Calculated properties

We ran DFT (r2SCAN) on an O vacancy with added H near the interface of amorphous HfO2 on amorphous SiO2 (0.8 Å into the amorphous SiO2 from interface 1) (remark: one site in one model; a metastable level in HSE06; includes a wider rearrangement of the stack; the same calculation in HSE06 missed its lab check) and found that its transition level above valence band of amorphous HfO2 (0/-1) is 1.99 eV. When interstitial O near the a-HfO2/a-Al2O3 interface (a-HfO2 side, 1.8 Å from interface 1, nearest neighbors 2 Al and 1 O (q = +2), 4 Al (q = -2)) is calculated with DFT (r2SCAN) (remark: one site in one model; a metastable level in HSE06; the glass itself may hold the carrier; the defect moves or rebonds away from this site; its depth differs with its charge; the same calculation in HSE06 missed its lab check), the transition level above valence band of amorphous HfO2 (+2/+1) is 0.02 eV. When an O vacancy near the interface of HfO2 on Ga-terminated GaAs(001) (1.1 Å into the amorphous HfO2 from interface 2, the lower cation-terminated (001) face of GaAs against HfO2, at a site bonded to 1 Ga + 2 Hf) is calculated with hybrid DFT (HSE06) (remark: one site in one model; one charge is only metastable; includes a wider rearrangement of the stack; the defect moves or rebonds away from this site; not converged with the cell's size; a lower structure may be missing; this method missed its lab check), the transition level above valence band of amorphous HfO2 (+2/0) is 4.19 eV and the transition level below conduction band of amorphous HfO2 (+2/0) is 1.37 eV.